Calculated properties

Q: What does optB88-vdW//r2SCAN+rVV10 give for (1,3-cyclohexadiene)(methylcyclopentadienyl)iridium adsorbed on model SiOCH: methylated a-SiO2, 2.8 Si-CH3 nm⁻², 1.4 OH nm⁻² (1.45 nm² cell) (remark: not checked against measurements; one patch of a glass that a learned potential made; the slab may have a lower form)?
A: The molecular adsorption energy, E(surface + molecule) − E(surface) − E(molecule) is -0.97 eV.

Task: estimate the r2SCAN+rVV10 result for (cyclopentadienyl)tris(dimethylamido)hafnium adsorbed on a full inhibitor layer of benzotriazole (bound by benzotriazole → C6H5N3*; 1.9 per nm²) on bare Ru(0001) (1.57 nm² cell) (remark: not checked against measurements).
Answer: molecular adsorption energy, E(surface + molecule) − E(surface) − E(molecule) -1.18 eV